## SrAuP (space group No. 194)
r2SCAN results
incompressibility: 71 GPa

## ScCrF5 (space group No. 15)
r²SCAN+U results
remark: the magnetic order is undecided
net magnetic moment μ: 0.57 Bohr magnetons per atom

## Sr3Y2Si3 (space group No. 63)
the learned potential PET-MAD, at its own relaxed structure and not DFT's results
equilibrium volume predicted by a machine-learned interatomic potential: 28.67 Å3/atom
MLIP formation energy (MLIP-relaxed structures): -0.442 eV per atom
ML-potential decomposition energy (negative if stable, all structures relaxed with the same potential): 199 meV/atom

## ZrTa2Zn (space group No. 129)
r2SCAN results
density ρ: 11.82 g/cm3
ΔE vs. competing phases: 15 meV/atom
energy of cohesion: 5.92 eV per atom
electronic DOS g(E_F): 0.73 per eV per atom

## ScAlZrSe5 (space group Pnma)
r²SCAN+rVV10 results
calculated E_g: 1.08 eV

## Ag3Ga2P3 (space group P1)
r²SCAN+rVV10 results
density ρ: 6.04 g/cm3
ΔE vs. competing phases: 74 meV/atom
energy of cohesion: 3.47 eV per atom
electronic DOS g(E_F): 0.15 per eV per atom

## MnV5N3 (space group No. 8)
r2SCAN results
calculated E_g: 0.00 eV

## Mn2WN3 (space group No. 8)
r2SCAN results
shear modulus: 50 GPa
modulus of elasticity in tension: 134 GPa

## CoGe(100) surface (space group No. 14)
r2SCAN results
specific surface energy: 1.02 J/m²

## Ba(O2)Cl (space group No. 115)
HSE06 results
calculated minimum direct band gap: 2.34 eV
calculated SOC-corrected band gap: 2.15 eV

## W4O11I2 (space group No. 15)
r²SCANh results
calculated minimum direct band gap: 0.89 eV
calculated SOC-corrected band gap: 0.76 eV
density ρ: 6.56 g/cm3
ΔE vs. competing phases: 9 meV/atom

## Mg2SiO4 (space group Imm2)
r2SCAN results
net magnetic moment μ: 0.00 Bohr magnetons per atom

## LiCa3OsO6 (space group R-3c)
r2SCAN results
density ρ: 5.17 g/cm3
ΔE vs. competing phases: -27 meV/atom
energy of cohesion: 5.52 eV per atom

## Na4MoSe5 (space group No. 2)
r2SCAN results
formation energy: -0.89 eV per atom

## ThCo (space group No. 141)
r2SCAN results
shear modulus: 19 GPa
modulus of elasticity in tension: 54 GPa

## MoMn2Co3B3(201) surface (space group No. 51)
r2SCAN results
specific surface energy: 2.97 J/m²